Crystal  Symmetry  System  Method  Remark  Result
gas-phase TaCl4⁺ production via e⁻ + TaCl4(NH2) → TaCl4⁺ + NH2 + 2e⁻  -  -  CCSD(T)//ωB97X-D3(BJ)  not checked against measurements  thermochemical threshold energy at 0 K 10.81 eV
baddeleyite-type HfO2  -  complex formed by a substitutional S impurity at the O site and a missing O atom (S_O–v_O), charge +1, spin 1/2, on the O site with 3 Hf at a mean 2.08 Å and the O site with 3 Hf at a mean 2.08 Å, about C1 symmetry, nucleus: Hf with 6 O at 2.03 to 2.24 Å and 1 S at 3.24 Å, 3.43 Å from the atom with the most spin  HSE06  hardly checked against measurements for such a metal; the orbital term is left out, and may be large; the isotropic part lacks core polarization  isotropic ¹⁷⁷Hf hyperfine coupling a 125 MHz; axial ¹⁷⁷Hf hyperfine coupling b (A∥ = a + 2b) 9.47 MHz
amorphous InGaZnO_x (In/Ga/Zn molar ratio 2/1/2)  -  Ga atom (bonded to 5 O; 2.95 Å from the defect) at interstitial H (charge -1; as a hydroxyl; nearest metals In at 2.7 Å, Zn at 2.7 Å, Zn at 2.7 Å, Ga at 2.9 Å and Zn at 3.0 Å)  r2SCAN  not checked against measurements; a learned potential made the glass; metals trap two of the electrons, and in HSE06 such forms are almost never as stable as charge +1; includes a lasting rearrangement of the glass; without the cell's charged background, about 0.2 eV higher per unit of positive charge; with the core hole its sign may differ  initial-state Ga 1s binding-energy shift (relative to its element's mean in the defect-free film) -0.14 eV; initial-state Ga 1s binding-energy shift (relative to the same atom without the defect) 0.00 eV
amorphous In-Zn oxide (In:Zn = 1:2)  -  O atom (bonded to 4 Zn; 3.82 Å from the defect) at interstitial H (charge -1; as a hydroxyl; nearest metals Zn at 2.2 Å, Zn at 2.5 Å, Zn at 2.6 Å, In at 2.8 Å and In at 2.9 Å)  HSE06 on r²SCAN geometries  such values missed their lab check; a learned potential made the glass; it may ionize in a larger cell; metals trap two of the electrons, and in HSE06 such forms are almost never as stable as charge +1  quadrupole coupling C_Q of ¹⁷O 1.81 MHz
the gas-phase ligand exchange Ni(CH2CHCH2)Cp + Al(C2H5)3 → Ni(C2H5)Cp + Al(CH2CHCH2)(C2H5)2  -  -  ωB97X-D3(BJ)  -  Ni-C distance (reacting bond in the first reactant) 1.94 Å; Ni-C Mayer bond order (reacting bond in the first reactant) 1.96; Hirshfeld charge on the Ni in the first reactant 0.10 e; Al-C distance (reacting bond in the second reactant) 1.96 Å; Al-C Mayer bond order (reacting bond in the second reactant) 1.03; Hirshfeld charge on the Al in the second reactant 0.57 e
AlN(0001) with 0.75 F per top-layer Al atom  -  surface Al atom (bonded to 3 N, and to Cl of the adsorbate; 1.7 Å below the adsorbate-free surface's top heavy atom) beside reacted SiH2Cl2 (split into ClH2Si (on Al and F) and Cl (on Al)), θ = 1.00 nm⁻²  r²SCAN ΔSCF on r²SCAN+rVV10 geometries  its lab check passed, but had no case like this; the slab has an unscreened polarization field; the slab's own field lowers the top's lines by roughly 0.55 eV against the substrate's; its calibration, in a metal, may not carry over; other products may be lower  core-level Al 2p3/2 binding energy (from the vacuum level of the adsorbate-free surface, calibrated to one measured line) 79.85 eV
gaseous AlCl3(NHMe2)  -  name: trichloro(dimethylamine)aluminium  G0W0@ωB97X-D3(BJ)//ωB97X-D3(BJ)  not checked against measurements  binding energy of occupied level 14 (counted from the highest, with levels of like energy grouped) 22.9 eV; binding energy of occupied level 15 (counted from the highest, with levels of like energy grouped) 24.4 eV; binding energy of occupied level 16 (counted from the highest, with levels of like energy grouped) 24.5 eV; binding energy of occupied level 17 (counted from the highest, with levels of like energy grouped) 30.5 eV
α-cristobalite SiO2(101) with 4.9 single silanols per nm²  -  reaction O-Ru(C5H5)* + N2H4 → O-Ru(NHNH2)* + CpH (co-reactant's ligand exchange; following O-H* + RuCp2 → O-Ru(C5H5)* + CpH; the grafted Ru is bonded to one O and one OH of the surface), 1.63 nm² cell  ωB97M-V//r²SCAN+rVV10  r2SCAN+rVV10 missed its lab check on barriers; a spin crossing wasn't calculated; the path ends above the lowest product, and the step's own rise may be far lower  overall barrier (largest rise from any state to a later one, desorption included) 4.27 eV
Zn vacancy with added H near the interface of amorphous Al2O3 on ZnO(11-20)  -  depth in ZnO = 2.3 Å, relative to interface 1  HSE06  one site in one model  net spin moment (charge state +2) 1 μB; length of the H atom's shortest bond, to O (charge state +2) 0.963 Å; intrinsic atomic orbital (IAO) charge of the H atom (charge state +2) 0.39 e; largest Hirshfeld spin of one atom, on O (charge state +2) 0.47 μB
one additional He atom incorporated in an amorphous MoN matrix  -  mean over sampled cells, zero-point vibrations neglected  RPBE on rescaled r²SCAN geometries  not checked against measurements; a learned potential made the glass  solution energy at the most stable site (per atom, from He gas) 1.15 eV
short-circuited RuO2(100)/Hf0.5Zr0.5O2(001)/RuO2(100) capacitor with a polar Pca2_1 film and O-terminated electrodes  -  8 cation planes thick, ordered alloy, rutile RuO2 strained to fit the film, abrupt single-domain model, polarization counted from cubic fluorite, with 1/2 O added for each outermost cation at its top interface, at the top electrode  PBEsol with a finer k-mesh on r²SCAN+rVV10 geometries  the same calculation in r2SCAN+rVV10 missed its lab check; sensitive to spin; includes any change in the interface's bonding  change in the electron barrier on polarization switching (pointing away from the electrode minus toward it) 0.01 eV
gaseous HfMeF  -  name: fluoro(methyl)hafnium  G0W0@ωB97X-D3(BJ)//ωB97X-D3(BJ)  not checked against measurements; the spin-orbit correction may lower a closed shell slightly too much  binding energy of occupied level 7 (counted from the highest, with levels of like energy grouped) 22.0 eV; binding energy of occupied level 8 (counted from the highest, with levels of like energy grouped) 35.1 eV
uncovered In0.5Ga0.5As (110) crystal face  -  etch step HF(g) → F (on 1 Ga) + H (on 1 As) (HF splitting its H-F bond, starting over Ga and As), cell area 1.46 nm²  transition-state theory on HSE06-D3(BJ)//r²SCAN+rVV10  not checked against measurements; the alloy is an ordered stand-in  log10 of the rate of crossing the barrier in s⁻¹ (from the gas at 1 Torr, per free site, 250 °C) 4.5; log10 of the rate of crossing the barrier in s⁻¹ (from the gas at 1 Torr, per free site, 600 °C) 3.9; log10 of the rate constant of crossing the barrier in s⁻¹ (from the adsorbed state, 25 °C) 7.5; log10 of the rate constant of crossing the barrier in s⁻¹ (from the adsorbed state, 250 °C) 9.6; log10 of the rate constant of crossing the barrier in s⁻¹ (from the adsorbed state, 600 °C) 10.7
gaseous ScBr3  -  name: scandium tribromide  binary-encounter-Bethe (BEB) theory on G0W0 levels//ωB97X-D3(BJ)  not checked against measurements  total electron-impact ionization cross section at 12 eV 0.590 Å²; total electron-impact ionization cross section at 15 eV 3.76 Å²; total electron-impact ionization cross section at 20 eV 8.03 Å²; total electron-impact ionization cross section at 30 eV 12.9 Å²; total electron-impact ionization cross section at 50 eV 16.0 Å²; total electron-impact ionization cross section at 70 eV 16.1 Å²
Br-terminated Si(100)-(2×1) (one Br per dimer atom)  -  etch step (*Si)2SiBr2 + HCl(g) → (*Si)SiBr2Cl + *SiH (HCl breaking the Si-Si back bond; once the site has reacted with 1 Br2), cell area 1.18 nm²  RPBE//r²SCAN+rVV10  not checked against measurements; includes the strain of a crowded layer; one ligand starts as a bridge to another atom  adsorption energy before reaction (negative if bound) 0.02 eV; reaction energy (from the separated reactants to the product) 1.03 eV; reaction energy (from the separated reactants to the product, at the best site found) 0.16 eV
antiferrodistortive SrTiO3  -  substitutional Au impurity at the Ti site (Au_Ti), charge -2, spin 1/2, about C1 symmetry, nucleus: O with 1 Ti at 1.75 Å, 1 Au at 2.31 Å and 3 Sr at 2.45 to 3.08 Å, 2.31 Å from the atom with the most spin  PBEsol on HSE06 geometries  this charge is never the stable one; some of the distortion may be the host's own  isotropic ¹⁷O hyperfine coupling a 3.83 MHz; axial ¹⁷O hyperfine coupling b (A∥ = a + 2b) -0.40 MHz; quadrupole coupling eQVzz/h of ¹⁷O -1.78 MHz; net spin on the atom (in its Voronoi cell) -0.002 electrons
β-Si3N4  -  complex formed by a Si-on-N antisite and a Si-on-N antisite (Si_N–Si_N), charge -1, spin 1/2, on the N site with 3 Si at a mean 1.73 Å and the N site with 3 Si at a mean 1.73 Å, about C1 symmetry, nucleus: Si with 3 N at 1.75 to 1.81 Å and 1 Si at 2.17 Å, with the most spin  DD-PBE0 on HSE06 geometries  this charge is never the stable one; the isotropic part lacks core polarization  isotropic ²⁹Si hyperfine coupling a -83.9 MHz; axial ²⁹Si hyperfine coupling b (A∥ = a + 2b) -18.6 MHz
product adduct in the gas-phase ligand-exchange reaction of Ir(CH3)3F3 with Al(CH3)3 to give Ir(CH3)4F2 and Al(CH3)2F  -  spin-1/2 state  ωB97X-D3(BJ)  -  entropy at 298 K and 1 bar relative to the separated reactants -204.7 J/(mol K); F-Al distance (additional bond between the two reactants) 1.81 Å; F-Al Mayer bond order (additional bond between the two reactants) 0.61; total Hirshfeld charge on the first reactant's atoms -0.03 e; net spin population on the first reactant's atoms 0.96
Bi substituted at the Ru position in non-crystalline Ru50Ti50  -  site average  PBEsol on r²SCAN geometries  not checked against measurements; a learned potential made the glass; some hops end in hardly any well; only 2 sites gave a value; sites were chosen for an easy hop of the host's atom  barrier to hop into a neighbouring Ru vacancy 0.40 eV
GaSb  -  Ag at an interstitial site (Ag_i), each chemical potential set to the energy per atom of the pure element  rev-vdW-DF2 with HSE06 band edges  an unsure finite-size correction; a lower state may be missing; not checked against measurements  formation energy with Fermi level in mid gap 1.46 eV; most stable charge with Fermi level in mid gap 1 e
interstitial hydrogen in amorphous indium gallium zinc oxide (In:Ga:Zn = 3:1:2)  -  168-atom model no. 7  DD-PBE0 + transition-state theory with r²SCAN prefactors  a learned potential made the glass; the activation energy is too high, to judge by measurements  log10 of the diffusivity's Arrhenius prefactor in cm²/s (charge +1, 100 to 400 °C) -0.6
aqueous-phase process Si(NH2)(SiH3)2(NHSiH3) + H3PO4 → SiH3(NH2) + Si(NH2)(SiH3)2(OP(O)(OH)2)  -  1 M undissociated species in pure water, implicit solvent only  ωB97M-V/C-PCM//B3LYP-D4  checked against only a few measurements  Gibbs energy of reaction at 25 °C -37.3 kJ/mol
Zn_Al at an interfacial Al dangling bond with three N back-bonds in Si3N4 on the polar faces of Al0.25Ga0.75N  -  in the Al0.25Ga0.75N layer, 0.7 Å from its metal-polar (0001) boundary with Si3N4 (interface 1)  r2SCAN  one site in one model; not checked against measurements  passivation reaction energy (negative if exothermic) exchanging atoms with hcp Zn and fcc Al (Fermi level at mid-gap of Al0.25Ga0.75N) 1.84 eV
ZrSiO4  #141  complex formed by a substitutional La impurity at the Zr site and H at an interstitial site (La_Zr–H_i), charge 0, C1 symmetry, atom: the defect's H, with 1 O as neighbours  r2SCAN  -  distance H···O (to the nearest acceptor that the O-H faces) 1.89 Å; distance O···O (to the nearest acceptor that the O-H faces) 2.87 Å; angle O-H···O (to the nearest acceptor that the O-H faces) 168 degrees
the gas-phase dissociative electron attachment e⁻ + MoCpBr2 → MoBr2⁻ + Cp  -  -  CCSD(T)//ωB97X-D3(BJ)  not checked against measurements  thermochemical threshold energy at 0 K 1.34 eV
RhSi  #62  vacancy-mediated migration of Pt, substitutional on the Si site, paired with a Si vacancy, b < a < c setting, chemical potentials limited by the elemental phases or spontaneous vacancy formation, competing compounds neglected  optB86b-vdW on r²SCAN geometries  the same calculation in r2SCAN missed its lab check; an upper bound; diffusion in real samples may be far faster  activation energy of diffusion with equilibrium vacancies (Rh-rich) 1.68 eV; activation energy of diffusion with equilibrium vacancies (Si-rich) 3.25 eV
water-solvated [Cu(C9H6NO)(H2O)] complex  -  distorted T-shaped, singlet, ligand bound by 1 phenolic O and 1 ring N; ligand, in any protonation state: 8-hydroxyquinolinate  B3LYP-D4/C-PCM with no outer waters  -  bond length from Cu to the ligand's ring N 1.953 Å; bond length from Cu to the ligand's phenolic O 2.173 Å; bond length from Cu to water 1.972 Å
gaseous Mn(iPr-amd)2  -  name: bis(N,N'-diisopropylacetamidinato)manganese  ωB97M-V//ωB97X-D3(BJ)  the ion is at best metastable  Mn 4s share of the extra electron's orbital in the relaxed anion 49 %; N 2p share of the extra electron's orbital in the relaxed anion 8 %; share of the extra electron's orbital in the relaxed anion that lies outside the free atoms' occupied shells 35 %; root-mean-square radius of the extra electron's orbital in the relaxed anion 2.5 Å
gas-phase dissociative electron attachment e⁻ + AlCl2(OtBu) → AlCl2⁻ + OtBu  -  -  CCSD(T)//ωB97X-D3(BJ)  not checked against measurements  thermochemical threshold energy at 0 K 2.71 eV
bare (0001) surface of θ-TaN ending in an Ta layer  -  ordered monolayer of the amine C12H27N (R-NH2 → RNH2*, R = dodecyl), 2-molecule cell, 5.38 molecules/nm²  rev-vdW-DF2  not checked against measurements  work function of the uncoated surface 5.32 eV
near-interface V_Ge in a SiO2/Si0.75Ge0.25(110) stack (Si0.75Ge0.25 strained to the Si lattice)  -  4.8 Å into Si0.75Ge0.25 from interface 1, local environment 1 Ge + 3 Si  HSE06  one site in one model  net spin moment (charge state -2) 0.00 μB; shortest distance across the vacancy, Si-Si (charge state -2) 2.47 Å
gaseous MnC8H28N2Si4 in the saturated vapor over solid Mn2(C4H14NSi2)4 (C4H14NSi2 has SMILES C[SiH](C)[N-][SiH](C)C)  -  molecular crystal, space group P-1, 1 formula unit per primitive cell  r²SCAN+rVV10//rev-vdW-DF2  the same calculation in rev-vdW-DF2 missed its lab check on differences between like compounds; melting and decomposition are ignored; the crystal's bond lengths may be wrong, to judge by measurements; a very soft mode may overstate the entropy and pressure  mole fraction (at the temperature where the vapor pressure is 1 Torr) 0.12